Computed values

TiTaN2 (I41/amd, no. 141), bound F–vacancy pair, with the vacancy on the Ta site,, F coordinated by 6 N + 2 Ta + 1 Ti, one Ti relocated to an Ta site | DFT-r2SCAN (remark: the real crystal is probably full of vacancies, unlike this ideal one) | closest F-N contact 2.16 angstrom | closest F-Ta contact 2.16 angstrom | closest F-Ti contact 2.19 angstrom | F–vacancy distance (vacancy on the nearest ideal Ti site) 0.90 angstrom